Computed values

formula & space group & system & theory & volume [Å³/atom] \\
\hline
ordered Al$_{0.5}$Ga$_{0.5}$P$_{0.375}$As$_{0.5}$Sb$_{0.125}$ & Pm, no. 6 & - & DFT-HSE06 & 22.7 \\
KIrS$_2$ & R3m, no. 160 & -1.5% uniaxial strain along [0001] & SOGGA11-X & 20.1 \\
Ga$_5$Al$_2$P$_3$Sb$_4$ & R3m, no. 160 & at 1.5 GPa & PBE0 & 24.6 \\
TiAuGa & F$\bar{4}$3m, no. 216 & -3.6% biaxial strain in the (001) plane & MACE-MPA-0 (machine-learned potential) & 18.7 \\
InMnVH6 & P312 & - & DFT-PBEsol & 9.9 \\
ZrMo$_2$N$_3$ & P4/mmm, no. 123 & - & vdW-DF3-opt1 & 10.7 \\
RbMgSb & P4/nmm & - & DFT (LDA) & 31.8 \\
ordered MgS$_{0.5}$Se$_{0.25}$Te$_{0.25}$ & Pm, no. 6 & - & vdW-DF3-opt1 & 25.8 \\
BaMg$_3$La$_2$ & P4/mmm, no. 123 & -3% uniaxial strain along [110] & PET-OMAD-S (machine-learned potential) & 32.5 \\
Pd4CuGaP & P4/mmm & - & r2SCAN-L & 14.7 \\
CaAuO$_2$ & C2/m, no. 12 & - & MACE-MPA-0 (machine-learned potential) & 14.5 \\
Au2N2C2SO & Pm & +2% biaxial strain in the (001) plane & HSE06+D3 & 19.5 \\
NbRu$_2$Pt & P4/mmm, no. 123 & - & DFT-r2SCAN & 14.8 \\
Ag2ZrCl6 & R-3 & - & r2SCAN+D3(BJ) & 24.3 \\
AgTl$_4$AlSe$_8$ & P$\bar{4}$2m, no. 111 & - & SevenNet-l3i5 (machine-learned potential) & 31.3 \\
Hg$_2$ZnSeTe$_2$ & Imm2, no. 44 & -3.6% uniaxial strain along [100] & DFT (LDA) & 29.0 \\